LAK on r2SCAN geometries predicts that cubic ZnS (F-43m) with Ga on 1.56% of the Zn sites (4.0×10²⁰ cm⁻³) (periodic array of neutral dopants, at the undoped r2SCAN lattice, no spin-orbit coupling) (remark: not checked against measurements) has a mag. moment/dopant of 1 μB, a spin magnetic moment at the Ga site of 0.34 μB and a magnetic moment on the neighbours of Ga of 0.37 μB.